Simulation summary

With r²SCAN+D3(BJ), we obtain for ZrSnS2Te2 (No. 156) a lattice constant a of 3.836 Å and a lattice constant c of 25.63 Å.

With HSE06 hybrid DFT, we obtain for a neutral Ca vacancy defect (Vac_Ca) in CaC6 (No. 194) (supercell of 42 atoms, under calcium-rich conditions) (remark: doubtful: it includes the strain energy of another functional's geometry) a formation energy of 0.46 eV.

Calculations on the (110) surface of HfZrAg (I4mm) (11.3 Å film) with HSE06 hybrid DFT yield a density of states within about 0.2 eV of the Fermi level of 0.875 states/eV per atom.

With DFT-LDA, we obtain for substitutional In on the Pt site (In_Pt) (site 2 of 2) in SnPt4S10 (No. 2) (1/8 substitution) (remark: doubtful: it includes the strain energy of another functional's geometry) a substitution energy of 0.48 eV.

With HSE06 hybrid DFT, we obtain for a neutral Ta vacancy defect (Vac_Ta) (site 1 of 2) in Ta3Sn (No. 123) (32-atom supercell) a density of states within about 0.4 eV of the Fermi level of 0.566 states/eV per atom.

Calculations on a (110) slab of Ti8Nb (No. 139) (thickness t = 12.3 Å) with HSE06 hybrid DFT yield a density of states within about 0.2 eV of the Fermi level of 1.386 states/eV per atom.

With r2SCAN meta-GGA, we obtain for neutral O in an interstitial position (O_i) in ScHf2Pt9 (No. 123) (24-atom supercell) a density of states within about 0.4 eV of the Fermi level of 0.418 states/eV per atom.

With DFT (PBEsol), we obtain for a sheet of BaBi2O4 (R-3m) (2 layers) an ionization potential of 4.42 eV.

With HSE06 hybrid DFT, we obtain for a (11-20) slab of BaVRuO6 (No. 149) (thickness t = 10.2 Å) (remark: not the ground state) an ionization potential of 6.46 eV.

Calculations on substitutional Cu on the Zn site (Cu_Zn) (site 1 of 7) in ordered Mg0.125Zn0.875O (No. 160) (1/21 substitution) with HSE06 hybrid DFT yield a calculated widest gap near the Fermi level of 2.303 eV, a calculated gap between filled and empty levels of 2.303 eV, a net spin moment of the cell of 1 μB and a largest spin moment on one atom of 0.771 μB.

Calculations on Sr3Rh2Zn (R-3c) with HSE06 hybrid DFT yield a density of states within about 0.4 eV of the Fermi level of 0.347 states/eV per atom.

With PET-OMat-S (machine-learned potential), we obtain for a (100) slab of SmCoSb2 (No. 129) (thickness t = 8.6 Å) a surface energy of 0.79 J/m².

Calculations on a (110) slab of MgScZr2 (No. 99) (thickness t = 8.9 Å) with HSE03 yield a work function of 3.52 eV.

With DD-r²SCANH, we obtain for GaB3N4 (No. 215) a calculated band gap of 5.70 eV.

With r2SCAN meta-GGA, we obtain for substitutional N on the O site (N_O) (3-fold site) in M'-yttrium orthotantalate (doped with 6.25% nitrogen) a lattice constant a of 5.131 Å, a lattice constant b of 5.492 Å, a lattice constant c of 5.321 Å, a mean distance from the doped site to its nearest neighbour of 1.947 Å and a change in volume per atom of 0.961 %.

With optPBE-vdW, we obtain for substitutional As on the Sn site (As_Sn) (8-fold site) in Y2Sc4Sn3O2 (No. 139) (1/9 substitution) (remark: doubtful: it includes the strain energy of another functional's geometry) a substitution energy of -1.21 eV.

With HSE06 hybrid DFT, we obtain for In substituting for Hg in Ag2HgSnTe4 (I-42m) (1 in 4) (remark: doubtful: it includes the strain energy of another functional's geometry) a substitution energy of -0.03 eV.

Calculations on a neutral Ge vacancy defect (Vac_Ge) (site 3 of 3) in La2Pd4Ge3As (No. 99) (30-atom host supercell, chemical potentials taken from the elemental phases) with HSE06 hybrid DFT (remark: doubtful: it includes the strain energy of another functional's geometry) yield a formation energy of 2.14 eV.

Calculations on Mg2Ru2P (No. 127) with r2SCAN meta-GGA yield a density of states within about 0.2 eV of the Fermi level of 0.299 states/eV per atom.

With HSE06 hybrid DFT, we obtain for BaAu (No. 62) a calculated band gap of 0.00 eV.

Calculations on substitutional Co on the W site (Co_W) in monoclinic magnesium wolframate (doped with 12.5% cobalt) with PBEsol+DMFT yield a largest lasting moment of a d shell in the paramagnet of 0.423 μB and a largest instantaneous moment of a d shell of 1.467 μB.

With HSE12, we obtain for a (11-20) slab of CoAg (No. 156) (thickness t = 8.1 Å) (remark: doubtful: the cells may be in different spin or electronic states, so their differences needn't come from the stated change) a work function of 4.00 eV.

With TM, we obtain for substitutional Ge on the Al site (Ge_Al) in Hf3Rh2Al3 (No. 189) (1/9 substitution) (remark: doubtful: it includes the strain energy of another functional's geometry) a substitution energy of -0.36 eV.

Calculations on neutral O in an interstitial position (O_i) in AgNiTe2 (No. 166) (28-atom host supercell, chemical potentials taken from the elemental phases) with DFT-LDA (remark: doubtful: it includes the strain energy of another functional's geometry) yield a formation energy of -1.55 eV.

With DFT (PBEsol), we obtain for a (100) film of Sc5SiSe4 (about 9 Å thick ({310} on the underlying cubic axes)) a density of states within about 0.2 eV of the Fermi level of 0.505 states/eV per atom.

Calculations on a (11-20) slab of Ca2LaN2 (No. 166) (thickness t = 5.5 Å) with r2SCAN meta-GGA yield a work function of 2.26 eV.

Calculations on the (100) surface of Mg4ZnSe5 (I-4m2) (4.1 Å film) with HSE06 hybrid DFT yield an ionization potential of 6.89 eV.

Calculations on Ge substituting for O (site 7 of 9) in Ba2V3O9 (P21) (1 in 18) with r2SCAN meta-GGA (remark: doubtful) yield a mean distance from the doped site to its nearest neighbour of 1.837 Å and a change in volume per atom of 3.704 %.

Calculations on Zr2TaSe5Te (No. 1) with HISS yield a density of states within about 0.4 eV of the Fermi level of 0.246 states/eV per atom.

Calculations on Bi substituting for Cd (site 1 of 3) in Cd3Hg5Se8 (Pm) (1 in 6) with DFT (PBEsol) yield a substitution energy of 1.47 eV.

Calculations on La4Ag6CuNi (No. 42) with r2SCAN meta-GGA yield a density of states within about 0.4 eV of the Fermi level of 0.693 states/eV per atom.

With r2SCAN meta-GGA, we obtain for a neutral Ba vacancy defect (Vac_Ba) in BaNi3Zn2 (No. 191) (36-atom supercell) a density of states within about 0.4 eV of the Fermi level of 0.540 states/eV per atom.